First-principles data

PBE0-D3(BJ) on r2SCAN+rVV10 geometries predicts that the reaction C=C + HBr → C(Br)-CH of one molecule with one C=C bond in a-C:H (36 at.% H, C<sub>96</sub>H<sub>54</sub>) (at one 1.37 Å bond picked for a low product, with the attacked C bonded to 1 H and 2 C, and the double bond's other C to 3 C at angles of 108° and 127° to the bond) (remark: not checked against measurements; the glass is a bond-switching model; other bonds change too; the molecule is no longer intact at the start) has an energy of the pre-reaction complex relative to the gas-phase molecule and the bare glass of -1.37 eV. rev-vdW-DF2 on r2SCAN+rVV10 geometries predicts that the reaction Si-C + H2 → Si-H + H-C of one molecule with one Si-C bond in hydrogenated amorphous silicon carbonitride (a-SiCN:H, 21 at.% H, Si<sub>46</sub>N<sub>32</sub>C<sub>26</sub>H<sub>28</sub> cell) (one bond of length 1.9 Å, chosen for low product energy, between the attacked Si (bound to 2 N and 2 C) and the departing C (bound to 3 Si, at 110° and 117° to the bond)) (remark: not checked against measurements; the glass is a bond-switching model; this glass's gap and easiest reactions may be those of defects) has an energy of the pre-reaction complex relative to the gas-phase molecule and the bare glass of 0.79 eV.